DFT results

Task: estimate the PET-MAD-S 1.6 (machine-learned potential) result for SrPd2Si2 (P4/nmm) (remark: without LO-TO splitting).
Answer: maximum zone-center phonon frequency (no LO-TO splitting) 290 1/cm

Task: estimate the HSE06 result for Au4Al5 (P-1).
Answer: ΔH_f -0.3 eV per atom

Q: What does HSE06 give for orthorhombic CrFeIr₂ (Pmmm, No. 47) ((001)-plane biaxial strain: +3%)?
A: The calculated energy gap is 0.0 eV.

Task: estimate the r2SCAN result for TaMoRuCo4Rh (Amm2) (+3% uniaxial strain along [100]).
Answer: N(E) within ~0.2 eV of E_F 0.734 states/eV per atom, E_strain 14.80 meV per atom and uniaxial stress (tension positive) 12.67 GPa

Q: What does PBEsol give for tetragonal NpRh₂Ge₂ (I4/mmm, No. 139) (ε_biax = +1.5% in the (110) plane, all other strains zero)?
A: The N(E) within ~0.2 eV of E_F is 1.833 states/eV per atom, the spin polarisation near the Fermi level is 75.28 %, the largest on-site spin moment is 3.684 Bohr magnetons, the E_strain is 8.061 meV per atom and the average of the two in-plane principal stresses (tension taken as positive) is 4.967 GPa.

Q: What does GFN1-xTB (tight binding) give for monoclinic TaW₃S₅Se₃ (Cm, No. 8) ((100)-plane biaxial strain: +1%)?
A: The N(E) within ~0.4 eV of E_F is 0.415 states/eV per atom.

Task: estimate the mBEEF result for monoclinic KAuCdTe₂ (P2/c, No. 13) (remark: doubtful: it relaxed to a cell whose proportions differ from the given one's by over 8%).
Answer: directional harmonic mean hole mass ⟨1/m_h*⟩⁻¹ 0.652 m0

Task: estimate the r2SCAN+D3(BJ) result for trigonal WMo₂TaSe₈ (P3m1, No. 156).
Answer: wavenumber of the lowest-lying optical phonon at the Brillouin zone centre (negative if imaginary) 15.78 1/cm

Q: What does optB88-vdW give for Au2Ag2Ga (P4/mbm) (-3% uniaxial strain along [110])?
A: The N(E) within ~0.2 eV of E_F is 0.304 states/eV per atom.

Task: estimate the SG4 result for tetragonal TaGeNi₁₂Ga₂ (I4/mmm, No. 139).
Answer: N(E) within ~0.4 eV of E_F 0.785 states/eV per atom

Task: estimate the HSE06 result for FeCo3N (Pm-3m) (+1.2% uniaxial strain along [110]).
Answer: N(E) within ~0.2 eV of E_F 0.088 states/eV per atom, spin polarisation near the Fermi level -26.95 % and largest on-site spin moment 3.408 Bohr magnetons

Task: estimate the r2SCAN result for hexagonal Zr₆CuGa₂ (P-62m, No. 189).
Answer: volume per atom 20 Å3/atom

Task: estimate the PBEsol result for monoclinic SbGa₃N₂As₂ (Cm, No. 8) (P = 3 GPa).
Answer: volume per atom 18 Å3/atom

Q: What does PBEsol give for cubic Mn₄Co₈SnPb₃ (Pm-3m, No. 221) (+0.8% axial strain in the [001] direction)?
A: The magnetic moment is 1.3 μB per atom.

Q: What does PBEsol give for hexagonal Sc₄InC₂Pb (P-6m2, No. 187)?
A: The B_0 is 92 GPa.

Task: estimate the WC result for RbBe4As3 (P4/mmm) (on the lattice of CsBe4As3).
Answer: calculated E_g (direct) 0.824 eV